{"formula": "wurtzite AlN", "sg": "P63mc", "case": "-1.6% biaxial strain in the (10-10) plane", "xc": "WC", "me* [mₑ]": 0.30}
{"formula": "zinc-blende Si0.5Ge0.5", "sg": "F-43m, No. 216", "xc": "DFT (r2SCAN)", "me* [mₑ]": 0.27}
{"formula": "ordered Sn0.5Si0.5O2", "sg": "P-6m2, No. 187", "case": "constrained to the GeSiO4 lattice", "xc": "DFT (PBEsol)", "me* [mₑ]": 0.65}
{"formula": "ordered Al0.25In0.75P0.25As0.75", "sg": "Pm, No. 6", "case": "at 3 GPa", "xc": "LAK", "me* [mₑ]": 0.10}